Calculated properties

DFT-r2SCAN predicts that Ni2RhPt in P4/mmm has a volume of 12.8 Å³ per atom.
DFT-r2SCAN predicts that ZrTi5Co4 in P4/mmm has an elastic constant (C11) of 251 GPa, an elastic constant (C12) of 81.9 GPa, an elastic constant (C13) of 98.1 GPa, an elastic constant (C33) of 198 GPa, an elastic constant (C44) of 80.9 GPa and an elastic constant (C66) of 75.1 GPa.
r2SCAN+rVV10 gives TaTiSe in P4/nmm a resistivity times mean free path along worst axis of 120 ×10⁻¹⁶ Ω m².
DFT-r2SCAN predicts that YCu2Zn2 in P4/nmm has a nearest neighbours (Cu–Zn) of 2.42 Å and a nearest neighbours (Y–Cu) of 3.01 Å.
r2SCAN+U gives RhFeMgO₄ in P4₁22 a bulk over shear modulus of 3.14, a longitudinal sound speed of 6.94 km/s, a transverse sound speed of 3.28 km/s, a mean sound speed of 3.69 km/s, a Debye temperature of 495 K and a minimum lattice thermal conductivity of 1.5 W/(m K).
r2SCAN+rVV10 gives C26H10F8 in P-1 an electron density of states mass of 4.5 m_e, an effective density of conduction states at 300 K of 2.4e+20 per cm³, a distance to the next conduction band of 0.30 eV, a hole mass of 11 m_e, a hole density of states mass of 10 m_e and an effective density of valence states at 300 K of 8.3e+20 per cm³.
DFT-r2SCAN gives BaAu2ZnAl in I-4m2 a wavelength (dip in reflectance) of 400 nm and a reflectance (dip in reflectance) of 56 %.
DFT-r2SCAN gives Rh₂PtS₄ in Fd3̄m a highest NQR line (S) of 3.07 MHz.